We ran DFT (r2SCAN) on TiHf2CaN4 [Imma, no. 74] and found that its ΔHf is -1.78 eV atom⁻¹. We ran DFT (r2SCAN) on Zr2Pd2CuAuIn2 [P-4m2] and found that its ΔHf is -0.58 eV atom⁻¹. When Cd2Ba [Imma, no. 74] is calculated with DFT (r2SCAN), the ΔHf is -0.38 eV atom⁻¹. When Ga2YLa6 [C2/m, no. 12] is calculated with DFT (r2SCAN), the ΔHf is -0.30 eV atom⁻¹. When RuSc2LiO6 [P21/c, no. 14] is calculated with DFT (r2SCAN), the ΔHf is -2.63 eV atom⁻¹. When SnCaO2S [P4mm, no. 99] is calculated with DFT (r2SCAN), the ΔHf is -2.08 eV atom⁻¹. When Cs2SrHg2I6 [C2/m] is calculated with r²SCAN+rVV10, the ΔHf is -1.23 eV atom⁻¹. We ran DFT (r2SCAN) on BiSnNi2 [Pmmn, no. 59] and found that its ΔHf is -0.09 eV atom⁻¹. When Mn2AgCsCl6 [C2/c, no. 15] is calculated with r²SCAN+U+rVV10, the ΔHf is -1.55 eV atom⁻¹. We ran DFT (r2SCAN) on Mo2Ni5Pt5 [C2/m] and found that its ΔHf is -0.15 eV atom⁻¹. When Pu2AgRbCl8 [P2/m, no. 10] is calculated with r²SCAN+rVV10, the ΔHf is -2.09 eV atom⁻¹. We ran DFT (r2SCAN) on Pd3AgS4 [P42/m, no. 84] and found that its ΔHf is -0.36 eV atom⁻¹.